Calculated properties

## InGaZnO4 in P2/m, no. 10, (V(In)–H(i)) defect complex, ordered-cation cell, In site, coordination number 6 (O), d_avg = 2.19 Å, M = 1 μB (q = +1), M = 0 μB (q = 0)
hybrid DFT (HSE06) results
remark: one charge is never the lowest (negative U); such energies were too low in their lab check
vertical photoionisation energy for electron release from charge state 0: 2.99 eV
vertical excitation energy from the VBM to the defect level, initial charge state +1: 2.99 eV

## aqueous conversion of [Au(C3H2O4)2]⁻ (square planar, singlet, ligand bound by 4 carboxyl O) to [Au(C3H2O4)(C3H3O4)(OH)]⁻ (square planar, singlet, ligand bound by 3 carboxyl O, protonated at carboxyl O), balanced by liquid water; ligand, in any protonation state: malonate
LC-ωPBE-D3(BJ)/SMD//B3LYP-D4 with no outer waters results
remark: not checked against measurements
standard Gibbs energy change at 25 °C: 9.9 kJ mol⁻¹

## a-InZnO (In:Zn = 1:2), O atom (neighbours In at 2.10 Å (which has 5 O), In at 2.16 Å (5 O), In at 2.20 Å (5 O), In at 2.62 Å (6 O); 2.66 Å from the defect) at an O vacancy holding one H (charge +1; as H on metal; the missing O was bonded to 2 In and 2 Zn; nearest metals Zn at 2.0 Å, In at 2.1 Å, Zn at 2.1 Å, In at 2.5 Å and Zn at 2.9 Å)
HSE06 on r2SCAN geometries results
remark: such values missed their lab check; a learned potential made the glass
electric quadrupole coupling constant C_Q of the O-17 nucleus: -1.91 MHz
electric field gradient asymmetry parameter: 0.66

## an O vacancy with added 2 F near the interface of amorphous La2O3 on amorphous HfO2, 0.5 Å into the amorphous HfO2 from interface 1
TASK results
remark: one site in one model; one charge is only metastable; the glass itself may hold the carrier; includes a wider rearrangement of the stack; its depth differs with its charge; the same calculation in HSE06 missed its lab check
ε(+1/0) − E_VBM, a-La2O3: -0.67 eV